DFT results

hydroxylated monoclinic HfO2(-111), with 2.3 terminal OH and 2.3 bridging OH per nm², N atom (in C4H13N2OZr; bonded to 2 C and Zr, and to Hf of the surface; one of 2 alike) of the adsorbed product of the step O-Zr(NMe2)3* + H2O → O-Zr(NMe2)2(OH)* + HNMe2 (earlier: Zr(NMe2)4 binds at O-H and loses NMe2 as HNMe2), coverage 0.76 per nm²
functional: HSE06 ΔSCF on r2SCAN+rVV10 geometries
remark: not checked against measurements; the product may have lower forms
core-level N 1s binding-energy shift (relative to N bonded to 2 C and Zr in gaseous Zr(NMe2)4): 0.33 eV

clean GaN(101̄0), N atom (bonded to N, and to N of the surface) of intact adsorbed N2O, surface coverage 1.01 nm⁻²
functional: r2SCAN ΔSCF on r2SCAN+rVV10 geometries
remark: not checked against measurements
core-level N 1s binding-energy shift (relative to N bonded to N in gaseous N2O): -3.81 eV
initial-state part of the N 1s shift (relative to N bonded to N in gaseous N2O): -0.69 eV
final-state (screening) part of the N 1s shift (relative to N bonded to N in gaseous N2O): -3.12 eV

coherently strained Al₀.₂₅Ga₀.₇₅N on GaN(0001), N atom (bonded to 4 Ga at 1.94 to 1.96 Å; 3.2 Å from the defect's centre; 6.1 Å into the GaN from the interface at the N face (000-1) of GaN) at an N vacancy (charge 0; spin moment 1 μB; 6.2 Å into the GaN from the interface at the N face (000-1) of GaN) in a stack
functional: HSE06 ΔSCF
remark: atoms' shifts narrowly missed their lab check; one small model of the interface; the alloy is an ordered stand-in; the mean of any spin-split line
core-level N 1s binding-energy shift (relative to the mean line inside the GaN without the defect): -0.14 eV

zinc-blende InP in F-43m, N on P's site next to a vacancy of In, charge -3, atom: N with 3 In at 2.12 Å, part of the defect
functional: HSE06 ΔSCF on r2SCAN geometries
remark: such values missed their lab check; one k-point can split like atoms by about 0.3 eV
core-level N 1s binding-energy shift (relative to N on P's site at charge 0): -1.87 eV

β-Si3N4(0001) with 6.0 NH2 and 6.0 NH per nm², N atom (in a molecule with no bond to the surface; bonded to 2 C and Si; accepting an H bond from N; one of 3 alike) of intact adsorbed SiH(NMe2)3, coverage 0.67 per nm²
functional: PBEsol ΔSCF on r2SCAN+rVV10 geometries
remark: not checked against measurements
core-level N 1s binding-energy shift (relative to N bonded to 2 C and Si in gaseous SiH(NMe2)3): -0.60 eV

bare TiSi₂ (001) substrate (C54 phase), N atom (bonded to 2 H and C, and to Ti of the surface) of intact adsorbed MeNH2, surface coverage 0.64 nm⁻²
functional: PBEsol ΔSCF on r2SCAN+rVV10 geometries
remark: not checked against measurements; the thin slab distorts; the surface is metastable, as it has a lower form
core-level N 1s binding-energy shift (relative to N bonded to 2 H and C in gaseous MeNH2, after adding the adsorbate-free surface's work function): -0.72 eV

GaN/SiO₂ heterostructure formed on the polar surfaces of GaN, N atom (bonded to 3 Ga at 1.87 to 1.94 Å and 1 Ge at 2.03 Å; bonded to the added Ge; 1.6 Å into the GaN from the interface at the Ga face (0001) of GaN) at a Ga dangling bond (backed by three N) with Ge in place of the Ga (charge 0; 0.4 Å into the GaN from the interface at the Ga face (0001) of GaN) in a stack
functional: r2SCAN ΔSCF on HSE06 geometries
remark: atoms' shifts narrowly missed their lab check; one small model of the interface
core-level N 1s binding-energy shift (relative to the mean line inside the GaN without the defect): -0.58 eV

GaN/Si₃N₄ heterostructure formed on the polar surfaces of GaN, N atom (bonded to 3 Si at 1.71 to 1.76 Å; 3.6 Å from the defect's centre; 5.3 Å into the amorphous Si3N4 from the interface at the N face (000-1) of GaN) at an N vacancy (charge -1; 3.7 Å into the amorphous Si3N4 from the interface at the Ga face (0001) of GaN) in a stack
functional: HSE06 ΔSCF
remark: atoms' shifts narrowly missed their lab check; one small model of the interface; includes a wider rearrangement of the stack; atoms move off their sites; a lower structure may be missing; includes this model's interface dipole
core-level N 1s binding-energy shift (relative to the mean line inside the GaN without the defect): -0.36 eV

bixbyite (Ia-3) In₂O₃ with a hydroxylated (111) face carrying bridging OH at an areal density of 3.4 nm⁻², N atom (in NH2; bonded to 2 H, and to 2 In of the surface) of the adsorbed product of the step OH* + NH3 → NH2* + H2O, surface coverage 0.56 nm⁻²
functional: HSE06 ΔSCF on r2SCAN+rVV10 geometries
remark: not checked against measurements; the product may have lower forms
core-level N 1s binding-energy shift (relative to N bonded to 3 H in gaseous NH3): -3.16 eV

amorphous Al₂O₃ layer between (001)-oriented TiN electrodes with an additional 5.2 oxygen atoms per square nanometre, N atom (bonded to 6 Ti at 2.10 to 2.15 Å; 3.0 Å from the defect's centre; 2.2 Å into the electrode from the electrode's other outer plane) at an N vacancy (4.3 Å into the electrode from the electrode's outer plane) in a stack
functional: LAK ΔSCF on r2SCAN geometries
remark: atoms' shifts narrowly missed their lab check; one small model of the interface; the stack has a lower, rebuilt form
core-level N 1s binding-energy shift (relative to the same atom without the defect): 0.09 eV

hydroxylated monoclinic ZrO2(001), with 7.5 bridging OH per nm², N atom (in C7H11HfN; bonded to 2 C and Hf, and to Zr of the surface) of the adsorbed product of the step O-H* + O-Hf(C5H5)(NMe2)2* → (O)2Hf(C5H5)(NMe2)* + HNMe2 (earlier: HfCp(NMe2)3 binds at O-H and loses NMe2 as HNMe2), coverage 0.93 per nm²
functional: HSE06 ΔSCF on r2SCAN+rVV10 geometries
remark: not checked against measurements; the product may have lower forms
core-level N 1s binding-energy shift (relative to N bonded to 2 C and Hf in gaseous HfCp(NMe2)3, a mean over 3 such atoms): 0.08 eV

uncovered (111) face of aluminum, N atom (bonded to 4 Al of the surface) of reacted NF3 (split into N (on Al) and 3 × F (on Al)), surface coverage 0.91 nm⁻²
functional: PBEsol ΔSCF on r2SCAN+rVV10 geometries
remark: not checked against measurements; other products may be lower
core-level N 1s binding-energy shift (relative to N bonded to 3 F in gaseous NF3, after adding the adsorbate-free surface's work function): -13.31 eV

buckled-dimer Si₀.₅Ge₀.₅(100)p(2×2) surface without adsorbates, N atom (in C6H18N3Sn; bonded to 2 C and Sn, and to Si of the surface) of reacted Sn(NMe2)4 (split into C6H18N3Sn (on Ge and Si) and C2H6N (on Si)), surface coverage 0.82 nm⁻²
functional: PBEsol ΔSCF on r2SCAN+rVV10 geometries
remark: not checked against measurements; one random arrangement of the alloy; other products may be lower
core-level N 1s binding-energy shift (relative to N bonded to 2 C and Sn in gaseous Sn(NMe2)4): 0.74 eV

bare Cu(111), N atom (bonded to 2 C and Mo, and to Cu of the surface; one of 2 alike) of intact adsorbed Mo(NtBu)2(NMe2)2, coverage 0.67 per nm²
functional: PBEsol ΔSCF on r2SCAN+rVV10 geometries
remark: not checked against measurements
core-level N 1s binding-energy shift (relative to N bonded to 2 C and Mo in gaseous Mo(NtBu)2(NMe2)2, after adding the adsorbate-free surface's work function): 0.43 eV

clean GaAs(110), N atom (in H3N2; bonded to H and N, and to Ga of the surface) of the adsorbed product of the step N2H4 → NHNH2* + H* (N2H4 dissociates at a bond to H), surface coverage 0.74 nm⁻²
functional: PBEsol ΔSCF on r2SCAN+rVV10 geometries
remark: not checked against measurements; the product may have lower forms
core-level N 1s binding-energy shift (relative to N bonded to 2 H and N in gaseous N2H4): -2.65 eV

Al₀.₂₅Ga₀.₇₅N/Si₃N₄ heterostructure formed on the polar surfaces of Al₀.₂₅Ga₀.₇₅N, N atom (bonded to 3 Si at 1.66 to 1.73 Å; 2.3 Å from the defect's centre; 3.9 Å into the amorphous Si3N4 from the interface at the N face (000-1) of Al0.25Ga0.75N) at an N vacancy (charge -1; 4.0 Å into the amorphous Si3N4 from the interface at the N face (000-1) of Al0.25Ga0.75N) in a stack
functional: PBEsol ΔSCF on HSE06 geometries
remark: atoms' shifts narrowly missed their lab check; one small model of the interface; a bond of the stack has broken
core-level N 1s binding-energy shift (relative to the same atom without the defect): -0.54 eV
initial-state part of the N 1s shift (relative to the same atom without the defect): -0.40 eV
final-state (screening) part of the N 1s shift (relative to the same atom without the defect): -0.14 eV